formula & system & functional & Bader charge of Hf (ground state) [e] & Bader charge of Hf (with the core hole, counting its charge) [e] \\
\hline
hydroxylated monoclinic HfO$_{2}$($\bar{1}$11) surface (2.3 terminal OH/nm², 2.3 bridging OH/nm²) & surface Hf atom (bonded to 6 O, and to P of the adsorbate; 1.8 Å below the adsorbate-free surface's top heavy atom) beside intact adsorbed PH3, coverage = 0.76/nm2 & r2SCAN on r2SCAN+rVV10 geometries & 2.61 & 2.73 \\